| Compound | Space group | Case | Theory | Remark | Result |
|---|---|---|---|---|---|
| gaseous PbF2 | - | name: lead difluoride | binary-encounter-Bethe (BEB) theory on Hartree-Fock orbitals with an ωB97M-V threshold | this method missed its lab check; too low, as an outer core shell is left out | maximum total electron-impact ionization cross section 5.27 Å² |
| Ta2C | #164 | vacancy-assisted Nb migration, at a Ta lattice site with a paired Ta vacancy, rich limits bounded by the pure elements or by spontaneously forming vacancies, no competing compounds included | PBEsol on r²SCAN geometries | the same calculation in r2SCAN missed its lab check; diffusion in real samples may be far faster | Q with thermal equilibrium vacancies (Ta-rich limit) 8.79 eV; Q with thermal equilibrium vacancies (C-rich limit) 7.79 eV |
| H-terminated Si0.5Ge0.5(100)-(2×1) with one H per dimer atom | - | etch step (*Ge)(*Si)(*SiH)Ge(OH) + H2O(g) → (*Ge)(*Si)Ge(OH)2 + *SiH2 (H2O breaking the Ge-Si dimer bond), initial d(Ge–O) = 1.81 Å, d(Ge–Si) = 2.40 and 2.48 Å, d(Ge–Ge) = 2.45 Å at the reacting Ge, cleaved bond 2.48 Å, cell area 1.22 nm² | r²SCAN+rVV10 | one random arrangement of the alloy | bond length d_Ge–O in the product for the bond formed in the reaction 1.80 Å; bond length d_Si–H in the product for the bond formed in the reaction 1.48 Å |
| single Cu adatom on one layer of pseudomorphic Ru on W(110) | - | - | PBEsol | not checked against measurements; the clean slab's structure differs between functionals; the added element's arrangement is assumed | exchange diffusion barrier with a surface atom 1.013 eV |
| Q³ α-cristobalite SiO2(101) surface (4.9 SiOH nm⁻²) | - | gain peak (mostly the Si-O stretch of O bonded to Ge and Si) in the infrared difference spectrum (after less before, reacting groups only, field normal to the surface, 20 cm-1 line width) of the step Ge-O-H* + Hf(NMe2)4 → Ge-O-Hf(NMe2)3* + HNMe2 (earlier: GeCl4 binds at O-H and loses Cl as HCl, then H2O replaces the grafted group's Cl with OH, releasing HCl (three times)), simulation cell of 1.6 nm² | r²SCAN+rVV10 | such values missed their lab check in r2SCAN+rVV10; the product may have lower forms | wave number (harmonic) 1087 cm-1 |
| the reaction Hf(N(CH3)2)3(NH)* → Hf(HN(CH3)2)(N(CH3)2)2N* on Hf/N-terminated HfN(100) | - | - | harmonic transition-state theory on r²SCAN+rVV10//rev-vdW-DF2 | the same calculation in rev-vdW-DF2 missed its lab check on barriers | log10(k1/s⁻¹), forward step, T = 200 °C -6.4; log10(k1/s⁻¹), forward step, T = 300 °C -3.3; log10(k1/s⁻¹), forward step, T = 400 °C -1.1; log10(k_−1/s⁻¹), reverse step, T = 300 °C 5.6 |
| clean rutile TiO2(110) slab | - | ordered monolayer of the thiol C11H24OS (R-SH → RS* + H*, R = 11-hydroxyundecyl, H* on a surface anion), 2.61 molecules/nm², 1 per cell | r²SCAN+rVV10 on rev-vdW-DF2 geometries | not checked against measurements; sensitive to the slab's thickness | average reaction energy per adsorbate (uncoated surface and gas as reference, negative = favourable) -1.90 eV |
| SnF4(001) | - | reaction Sn* + 4 F* + 4 C2H6(g) → Sn vacancy + Sn(C2H5)4(g) + 4 HF(g) at a top Sn atom (originally bonded to 6 F), cell area 1.65 nm² | rev-vdW-DF2//r²SCAN+rVV10 | r2SCAN+rVV10 missed its lab check on which materials etch | overall energy of reaction per atom etched 6.41 eV |
| GaN | #186 | interstitial O atom at an edge-type threading dislocation (a-type), Burgers vector 1/3⟨11-20⟩, line along [0001], glide plane (1-100), core structure: 8 ring, one defect per 10.4 Å of line | HSE06 on r²SCAN geometries | not checked against measurements | most stable charge state at the dislocation core with the Fermi level at mid-gap 0.00 e; most stable charge state in the bulk with the Fermi level at mid-gap 0.00 e; +2/0 charge-state transition energy at the dislocation core, referenced to the bulk valence band edge 1.05 eV; charge transition level ε(+2/0) in the bulk, relative to the VBM 1.50 eV; charge transition level ε(0/-2) in the bulk, relative to the VBM 2.81 eV |
| Si3N4/GaN system (polar GaN orientations) | - | N atom (bonded to 2 Si at 1.73 to 1.74 Å and 1 Ga at 1.88 Å; 2.9 Å from the defect's centre; 1.1 Å into the amorphous Si3N4 from the interface at the Ga face (0001) of GaN) at an N dangling bond (backed by two Si and one Ga) (charge -1; 1.3 Å into the amorphous Si3N4 from the interface at the Ga face (0001) of GaN) in a stack | PBEsol ΔSCF on HSE06 geometries | atoms' shifts narrowly missed their lab check; one small model of the interface; includes this model's interface dipole | ΔEB(N 1s) with respect to the mean EB inside the GaN without the defect -1.00 eV; initial-state part of ΔEB(N 1s) w.r.t. the mean EB of interior sites in GaN with the defect absent -1.53 eV; total N 1s BE shift minus its initial-state part (ref. mean line inside defect-free GaN) 0.53 eV |
| SiH3CH3* → SiH2CH3* + H* step on CsCl-type RuSi(110) with Ru/Si termination and a CO precoverage of 6.2 nm⁻² | - | A = 0.97 nm² | harmonic transition-state theory on RPBE//rev-vdW-DF2 | it may split as it lands | log10(k1/s⁻¹), forward step, T = 200 °C 6.2; log10(k1/s⁻¹), forward step, T = 300 °C 7.4; log10(k1/s⁻¹), forward step, T = 400 °C 8.3 |
| gas-phase dissociative electron attachment e⁻ + Ru(CO)4(NCMe) → Ru(CO)3(NCMe)⁻ (rearranged) + CO | - | NCMe: acetonitrile | ωB97M-V//ωB97X-D3(BJ) | not checked against measurements | thermochemical reaction threshold ΔE(0 K) 0.13 eV |
| amorphous HfO2 with 6.7 F per nm² | - | surface F atom (bonded to 2 Hf; 1.6 Å below the adsorbate-free surface's top heavy atom) beside intact adsorbed WF6, coverage 0.84 per nm² | HSE06 ΔSCF on r²SCAN+rVV10 geometries | its lab check passed, but had no case like this; one small patch, and a learned potential made the glass; the surface is metastable, as it has a lower form; a bond of the surface opens | EB(F 1s) (adsorbate-free surface E_vac = 0, calibrated to one experimental line) 690.93 eV |
| NH2/NH-terminated β-Si3N4(0001) (6.0 NH2/nm², 6.0 NH/nm²) | - | etch step (*N)2(*NH)SiCl + HF(g) + H2O(g) → (*N)2SiClF···*NH2 + H2O(g) (HF adding across the Si-N back bond (to *NH), with H2O as the proton's relay), in-plane cell area of 1.50 nm² | r²SCAN+rVV10 | not checked against measurements | ΔE_ads of the co-adsorbed reactant pair (negative if favorable) -1.47 eV; ΔE on going from isolated reactants to isolated products at the preferred site among those tested 0.12 eV; adsorbed product complex energy with respect to the isolated reactants -0.03 eV |
| NO at the S site of a free-standing CdI2-type (1T) SnS2 monolayer | - | - | r²SCAN+rVV10+SOC | the same atoms are lower as another defect; such values missed their lab check | (+/0) level relative to the valence band maximum 0.21 eV; (+/0) level's depth below the conduction band minimum 1.75 eV; vacuum-aligned ε(+1/0) -6.90 eV |
| 3C-GaP | - | Cl_P defect, net magnetization 0 μB (q = +2), 1 μB (q = +1) | HISS | one charge is never the lowest (negative U); such values missed their lab check | vertical photoluminescence energy for electron capture at charge +2 0.56 eV; vertical optical transition energy for electron ionization at q = +1 0.68 eV; vertical emission energy for radiative hole capture at charge state +1 1.87 eV; E_abs for hole photoemission to the valence band from q = +2 (vertical) 1.98 eV |
| 4H-SiC | P63mc | Ga on Si's site next to Si on C's site, 4H polytype, charge 0, spin 1/2, on the hexagonal site of Si and the quasi-cubic site of C, about Cs symmetry, nucleus: Si with 3 Si at 2.15 to 2.16 Å and 1 Ga at 2.29 Å, part of the defect and with the most spin | DD-PBE0 on HSE06 geometries | - | ∫(ρ↑ − ρ↓) dV over the atom's Voronoi cell 0.339 electrons |
| amorphous In-Ga oxide (In:Ga = 1:1) | - | O atom (bonded to 1 In and 2 Ga; 3.98 Å from the defect) at interstitial H (charge +1; as a hydroxyl; nearest metals Ga at 2.5 Å, In at 2.6 Å, In at 2.9 Å, Ga at 3.1 Å and Ga at 3.2 Å) | r2SCAN | not checked against measurements; a learned potential made the glass; without the cell's charged background, about 0.2 eV higher per unit of positive charge; with the core hole its sign may differ | O 1s XPS binding energy shift (initial-state approximation) referenced to the mean of all O sites in the defect-free film 0.16 eV; initial-state O 1s core-level binding energy shift relative to the same atom in the defect-free structure 0.04 eV |
| bare Si(100), with buckled dimers (p(2×2)) | - | band of the C-C stretch of CH3 bonded to C (mixed with the N-C stretch of CH2 bonded to C and N; N-C stretch of CH3 bonded to N; the 2nd highest in wavenumber of 3 such; one mode per cell) at the reacting site after the step Hf(NEtMe)4 → Hf(NEtMe)3* + NEtMe*, 1.2 nm² cell | PBEsol | the product may have lower forms | wave number (harmonic) 990 cm-1 |
| Co | #225 | Sn impurity on the (111) surface, Sn substituting for an edge Co atom of the close-packed B-type step (triangular microfacet) on unreconstructed vicinal (332), terrace width 11.3 Å, one Sn per 7.3 Å of step | PBEsol | converged only to about 0.04 eV | change in work function (Φ − Φ_clean) 0.00 eV |
| 3-atom rhenium nucleus on the clean NiAl(110) surface | - | energetically best mounded or standing shape | r²SCAN+rVV10 | - | minimum intra-cluster Re-Re bond length 2.26 Å; minimum distance to surface Ni atoms 2.45 Å; total Bader charge of the cluster -0.59 e; net Hirshfeld spin moment of the cluster 2.1 μ_B; E_adh, frozen free-cluster reference (positive = bound) 7.77 eV |
| WN | Pm-3m | S trapped at a vacancy of N, S next to 4 W and 8 N | r²SCAN+rVV10 on rescaled r²SCAN geometries | not checked against measurements; the lowest interstitial has a host atom off its site, which may take a high barrier to reach; in the undisturbed crystal it would dissolve less, bind to vacancies more strongly and perhaps move faster | binding energy of interstitial sulfur to the vacancy excluding ZPE (positive for attraction) 3.37 eV; Eb(S–vacancy) for interstitial S (positive = bound, incl. r²SCAN ZPE) 3.37 eV |
| RuF5* → RuF4* + F* on Ru(0001) already carrying 11.8 × 10¹⁴ H adatoms/cm² | - | A = 1.02 nm² | harmonic transition-state theory on RPBE//rev-vdW-DF2 | may be too fast, as any rise to the separated fragments isn't counted | log10(k1/s⁻¹), forward step, T = 200 °C 10.6; log10(k1/s⁻¹), forward step, T = 300 °C 11.1; log10(k1/s⁻¹), forward step, T = 400 °C 11.5; log10(reaction probability per collision from the gas) at 300 °C, site blocking by the layer ignored 0.0 |
| reaction AlH(CH3)2Cl(a) + Cu(a) → AlH(CH3)Cl(a) + Cu(CH3)(a) on Al/Cu-terminated (101) θ-CuAl2 | - | - | harmonic transition-state theory on optB88-vdW//rev-vdW-DF2 | the same calculation in rev-vdW-DF2 missed its lab check on barriers; a bond is so stretched that an adsorbate may be little more than its pieces; the saddle is only one stage's, and another may be higher; the barrier may be far too high, as the path may not begin at the reactant's lowest pose; DFT didn't follow the whole path | log10 of the forward rate coefficient in s⁻¹ per surface site at 200 °C, for unit coverages of the reactants 2.8; log10 of the forward rate coefficient in s⁻¹ per surface site at 300 °C, for unit coverages of the reactants 4.5; log10 of the forward rate coefficient in s⁻¹ per surface site at 400 °C, for unit coverages of the reactants 5.6 |